First-principles data

When ordered Ga<sub>0.25</sub>Al<sub>0.75</sub>N (Pmn2<sub>1</sub>) is calculated with r2SCAN, the root-mean-square displacement of Ga along one axis at 0 K is 0.035 Å, the root-mean-square displacement of Al along one axis at 0 K is 0.042 Å and the root-mean-square displacement of N along one axis at 0 K is 0.048 Å.